Q: What does MACE-MPA-0 (machine-learned potential) give for Sc6CuAuIn4 [I4/mmm] (-1.5% biaxial strain in the (001) plane)?
A: The energy difference ΔE with respect to the unstrained lattice is 1.633 meV/atom and the ⟨σ∥⟩ (tension positive) is -0.850 GPa.

Q: What does r2SCAN give for cubic BAs [F-43m, No. 216] (biaxial ε∥ = +1%, (110) plane)?
A: The energy difference ΔE with respect to the unstrained lattice is 3.030 meV/atom and the ⟨σ∥⟩ (tension positive) is 3.560 GPa.

Q: What does SevenNet-l3i5+D3(BJ) (machine-learned potential) give for GaAlN2 [P3m1, No. 156] (biaxial ε∥ = -2.4%, (10-10) plane)?
A: The energy difference ΔE with respect to the unstrained lattice is 14.95 meV/atom and the ⟨σ∥⟩ (tension positive) is -9.320 GPa.

Q: What does PBEsol give for Rb2Li2ThO4 [C2/m, No. 12] (biaxial ε∥ = +2.25%, (010) plane)?
A: The energy difference ΔE with respect to the unstrained lattice is 5.881 meV/atom and the ⟨σ∥⟩ (tension positive) is 2.509 GPa.

Q: What does AIREBO (force field) give for C [Fd-3m] (+1.12% shear strain between [001] and [110])?
A: The energy difference ΔE with respect to the unstrained lattice is 1.662 meV/atom and the shearing stress (τ) is 8.447 GPa.

Q: What does LDA give for HgSe [Pnma] (-0.75% biaxial strain in the (100) plane)?
A: The energy difference ΔE with respect to the unstrained lattice is 0.716 meV/atom and the ⟨σ∥⟩ (tension positive) is -0.634 GPa.

Q: What does MACE-MPA-0 (machine-learned potential) give for AuGeAs2 [C2/m, No. 12] (biaxial ε∥ = +3%, (100) plane)?
A: The energy difference ΔE with respect to the unstrained lattice is 14.55 meV/atom and the ⟨σ∥⟩ (tension positive) is 3.437 GPa.

Task: estimate the PBEsol result for MgGeN2 [R3m, No. 160] (uniaxially strained by +1% along [0001]).
Answer: energy difference ΔE with respect to the unstrained lattice 1.006 meV/atom and uniaxial tensile stress (negative in compression) 2.755 GPa

Task: estimate the r2SCAN result for GaAl3BAs5 [R3m, No. 160] ((0001) plane strained biaxially by +1.5%, remaining dimensions unchanged).
Answer: energy difference ΔE with respect to the unstrained lattice 5.517 meV/atom and ⟨σ∥⟩ (tension positive) 2.701 GPa

Task: estimate the HSE06 result for WZnAl2 [I-4m2, No. 119] (biaxial ε∥ = +2%, (001) plane).
Answer: energy difference ΔE with respect to the unstrained lattice 13.07 meV/atom and ⟨σ∥⟩ (tension positive) 6.878 GPa

Q: What does LDA give for Pb5Se4Te [C2/m, No. 12] (uniaxially strained by +1.5% along [001], zero transverse strain)?
A: The energy difference ΔE with respect to the unstrained lattice is 1.567 meV/atom and the uniaxial tensile stress (negative in compression) is 1.191 GPa.

Q: What does PBEsol give for α-Mg3Sb2 (uniaxially strained by +0.5% along [0001])?
A: The energy difference ΔE with respect to the unstrained lattice is 0.140 meV/atom and the uniaxial tensile stress (negative in compression) is 0.359 GPa.